First-principles data

According to PBE, Li2ScTaIr4 [R-3m] has a density of 14.18 g/cm³, an average nearest-neighbor distance of 2.643 Å, a unit-cell parameter a of 4.378 Å and a d<sub>avg</sub> (Ir site to first-shell neighbours) of 2.783 Å.
At the PBE level, Ge<sub>2</sub>Sn [P3m1, No. 156] shows a density of 5.219 g/cm³, an average nearest-neighbor distance of 2.591 Å, a unit-cell parameter a of 4.292 Å, a unit-cell edge length c of 10.53 Å and a mean bond length between the Sn site and its 4 nearest neighbours of 2.661 Å.
At the PBE level, In<sub>2</sub>Zn<sub>3</sub> [R-3m, No. 166] shows a density of 6.540 g/cm³, an average nearest-neighbor distance of 2.734 Å, a unit-cell parameter a of 4.267 Å and a d<sub>avg</sub> (Zn site to first-shell neighbours) of 2.975 Å.
According to PBEsol, Li<sub>3</sub>O<sub>12</sub>W<sub>4</sub> [Im-3m, No. 229] has a density of 6.948 g/cm³, an average nearest-neighbor distance of 2.041 Å, a unit-cell parameter a of 7.681 Å and a mean bond length between the Li site and its 12 nearest neighbours of 2.706 Å.